First-principles data

Within DFT-r2SCAN, a Zn atom (bonded to 4 O at 1.90 to 2.00 Å) in amorphous phase of InGaZnO4 (270 K/ps quench) (non-defective cell, melt-quench realization 1) (remark: such values missed their lab check; a learned potential made the glass) is found to have a C_Q(⁶⁷Zn) of -21.4 MHz and an asymmetry η_Q of the quadrupole coupling tensor of 0.51.